Relaxed structures from a DFT study of SiI2CH3 adsorbed on Si-terminated HfSi(210) (axes b < c < a)

They can include metastable forms and reference structures, such as a clean host or a free molecule. Learned potentials proposed many of the starting structures, and made any amorphous part.

A slab (CH3Hf24I2Si25), relaxed in rev-vdW-DF2 with the first 20 atoms held:
55
Lattice="11.48 0 0 -4.7718 9.3161 0 0 0 22.5" pbc="T T F"
Si 0.788 1.233 6
Si 4.815 4.577 6
Si -1.598 5.891 6
Si 2.429 9.235 6
Hf 9.566 1.217 6.156
Hf 3.223 2.393 6.156
Hf 7.18 5.875 6.156
Hf 0.837 7.051 6.156
Hf 6.514 2.595 6.669
Hf 0.172 3.771 6.669
Hf 4.129 7.253 6.669
Hf -2.214 8.428 6.669
Si 4.923 0.411 6.825
Si 8.95 3.754 6.825
Si 2.537 5.069 6.825
Si 6.564 8.412 6.825
Si 2.329 3.303 8.543
Si 7.395 4.618 8.543
Si -0.057 7.961 8.543
Si 5.009 9.276 8.543
Hf 0.739 1.115 8.749
Hf 4.692 4.624 8.744
Hf -1.651 5.769 8.758
Hf 2.304 9.273 8.762
Hf 4.03 1.339 9.22
Hf 9.185 2.476 9.24
Hf 1.648 6.005 9.243
Hf 6.792 7.146 9.249
Si 0.075 3.769 9.347
Si -2.313 8.422 9.345
Si 6.461 2.525 9.392
Si 4.072 7.187 9.409
Si 4.922 3.311 11.241
Hf 2.231 3.353 11.172
Hf 7.362 4.534 11.213
Hf -0.146 8.022 11.176
Hf 4.99 9.216 11.187
Si -0.138 2.094 11.33
Si -2.529 6.758 11.352
Si 2.567 7.996 11.369
Hf 1.591 0.105 11.613
Hf -0.801 4.76 11.623
Hf 6.739 1.264 11.774
Hf 4.372 5.882 11.789
Si 3.96 1.228 12.024
Si 9.087 2.55 12.025
Si 1.576 5.878 12.049
Si 6.676 7.265 12.027
Si 6.988 4.383 13.821
I 6.582 1.814 14.705
I 4.529 5.256 14.658
H 8.106 6.108 15.193
H 8.983 4.55 15.265
C 7.986 5.018 15.301
H 7.521 4.799 16.271

A slab (CH3Hf24I2Si25), relaxed in rev-vdW-DF2 with the first 20 atoms held:
55
Lattice="11.48 0 0 -4.7718 9.3161 0 0 0 22.5" pbc="T T F"
Si 0.788 1.233 6
Si 4.815 4.577 6
Si -1.598 5.891 6
Si 2.429 9.235 6
Hf 9.566 1.217 6.156
Hf 3.223 2.393 6.156
Hf 7.18 5.875 6.156
Hf 0.837 7.051 6.156
Hf 6.514 2.595 6.669
Hf 0.172 3.771 6.669
Hf 4.129 7.253 6.669
Hf -2.214 8.428 6.669
Si 4.923 0.411 6.825
Si 8.95 3.754 6.825
Si 2.537 5.069 6.825
Si 6.564 8.412 6.825
Si 2.329 3.303 8.543
Si 7.395 4.618 8.543
Si -0.057 7.961 8.543
Si 5.009 9.276 8.543
Hf 0.736 1.109 8.754
Hf 4.69 4.616 8.752
Hf -1.642 5.77 8.756
Hf 2.304 9.27 8.759
Hf 4.026 1.345 9.248
Hf 9.187 2.489 9.246
Hf 1.647 5.997 9.237
Hf 6.802 7.131 9.205
Si 0.081 3.761 9.349
Si 6.456 2.526 9.356
Si 4.073 7.18 9.399
Si -2.312 8.435 9.39
Hf 2.248 3.358 11.186
Hf 7.392 4.538 11.171
Hf -0.132 8.011 11.184
Hf 4.984 9.183 11.212
Si -0.141 2.087 11.321
Si 4.958 3.34 11.346
Si -2.5 6.742 11.329
Si 2.558 7.984 11.337
Hf 6.755 1.253 11.63
Hf -0.786 4.749 11.624
Hf 1.584 0.092 11.787
Hf 4.364 5.915 11.78
Si 6.714 7.146 11.925
Si 9.056 2.573 12.039
Si 1.584 5.88 12.049
Si 4.013 1.217 12.067
Si 5.035 9.059 13.859
I 0.923 0.079 14.697
I 4.439 6.495 14.711
H 7.88 0.465 15.239
C 8.971 0.596 15.333
H 9.197 1.673 15.297
H 9.292 0.189 16.302
